Crystal & Space group & Functional & Remark & Result \\
\hline
Ga$_{2}$SnGeSe$_{2}$ & Cm, monoclinic & HSE06+D3(BJ) & doubtful: it includes the strain energy of another functional's geometry & mixing energy relative to GaGeSe and GaSnSe in the R$\bar{3}$m structure -4.261 meV/atom \\
Ge$_{2}$BO$_{3}$Br & P321, trigonal & optB88-vdW & doubtful & average electron effective mass 1.14 m_0 \\